Computed values

With PBE+D3, we obtain for SrAg<sub>2</sub>Si<sub>2</sub> (space group I4/mmm) a computed band gap of 0.00 eV.
Calculations on Ru4GeSn (space group P-6) with PET-OMat-S (machine-learned potential) yield a lowest optical phonon at the zone centre (negative if imaginary) of -49.65 cm⁻¹.